Simulation summary

## Y2CoIn in P4/mmm
r2SCAN results
lowest energy among non-FM spin configurations, referenced to FM: 4 meV per magnetic atom

## orthorhombic LiMg4CoF12 (lithium magnesium cobalt fluoride) in P21212
r2SCAN results
remark: the magnetic order is undecided
lowest energy among non-FM spin configurations, referenced to FM: -1 meV per magnetic atom

## Mn5O8 in R-3m
r2SCAN+U results
lowest energy among non-FM spin configurations, referenced to FM: 3 meV per magnetic atom

## LiMn2FeO6 in C2/m
r2SCAN+U results
remark: the magnetic order is undecided
lowest energy among non-FM spin configurations, referenced to FM: -42 meV per magnetic atom